First-principles data

- MnGa$_2$Te$_3$S (P1): r²SCAN+rVV10 Neel temperature 20 K, mean field temperature 30 K, Curie Weiss temperature -52 K, magnon bandwidth 4.2 meV
- FeRuPt$_6$ (C2/m): DFT (r2SCAN) sizes of spin moments (with spin-orbit coupling, Fe) 3.50 μB, sizes of spin moments (with spin-orbit coupling, Ru) 1.22 μB
- C6H16N6NiS2 (P-1): r²SCAN+rVV10 calculated least direct gap 1.63 eV
- LaIrZnGe$_2$ (I$\bar{4}$m2): DFT (r2SCAN) mean Bader basin volume (La) 21.5 Å³, mean Bader basin volume (Ir) 22.9 Å³, mean Bader basin volume (Zn) 13.3 Å³, mean Bader basin volume (Ge) 18.6 Å³
- Sn$_6$PTe$_3$Se$_2$ (C2/m): r²SCAN+rVV10 formation energy -0.27 eV/atom
- La$_2$ScSn$_2$ (P4/mbm): DFT (r2SCAN) states at the Fermi level 0.56 per eV per atom
- In$_2$TiTa$_2$S$_6$ (C2/m): DFT (r2SCAN) electrons per atom (filled shells, In 5s) 1.5, band centre from the Fermi level (filled shells, In 5s) -4.59 eV, electrons per atom (filled shells, In 5p) 1.4, electrons per atom (filled shells, Ti 3d) 2.7, band centre from the Fermi level (filled shells, Ti 3d) -3.25 eV, electrons per atom (filled shells, Ta 5d) 3.8
- MgIr$_2$In$_4$ (R$\bar{3}$m): DFT (r2SCAN) electrons per atom (filled shells, Ir 5d) 8.3, band centre from the Fermi level (filled shells, Ir 5d) -2.45 eV, electrons per atom (filled shells, In 5s) 1.2, band centre from the Fermi level (filled shells, In 5s) -5.80 eV, electrons per atom (filled shells, In 5p) 2.0, band centre from the Fermi level (filled shells, In 5p) -3.36 eV
- Sc$_2$Ti$_2$Sb$_2$N (I4/mmm): DFT (r2SCAN) nearest neighbours (Ti–N) 2.09 Å, nearest neighbours (Sc–N) 2.31 Å, nearest neighbours (Ti–Sb) 2.96 Å
- Bi2Co2TiHf (Pm, no. 6): DFT (r2SCAN) nearest neighbours (Co–Bi) 2.57 Å, nearest neighbours (Ti–Co) 2.58 Å, nearest neighbours (Hf–Co) 2.62 Å
- LaRh$_3$Si$_2$ (P6/mmm): DFT (r2SCAN) absorption of a small sphere in water (400 to 700 nm) 20 μm²/μm³, absorption of a small sphere in water (700 to 1350 nm) 4.4 μm²/μm³
- EuPdSb (Pnma), 121Sb Mössbauer effect: DFT (r2SCAN) isomer shift against InSb (Sb) 1.46 mm/s, quadrupole coupling (Sb) -4.03 mm/s, field gradient Vzz (Sb) 9.18 ×10²¹ V/m², field gradient's asymmetry (Sb) 0.37
- Zr$_2$CuAuGa$_2$ (P3m1): DFT (r2SCAN) shear modulus 75.0 GPa, Young's modulus 190 GPa, Poisson ratio 0.26, density 9.17 g/cm³, hydrostatic bulk modulus 132 GPa, universal anisotropy index 0.20
- Np2N3 (Ia-3): DFT (r2SCAN) unscreened plasma energy of free electrons 0.57 eV, sunlight absorbed by an opaque piece 67 %, daylight through a 10 nm film 55 %, mean interband ε2 from 800 to 2500 nm 13
- La$_3$O$_4$At (P4/mmm): DFT (r2SCAN) distance to the next valence band 0.02 eV
- K$_2$CaNpTe$_4$ (P2/m): hybrid DFT (HSE06) calculated least direct gap 1.27 eV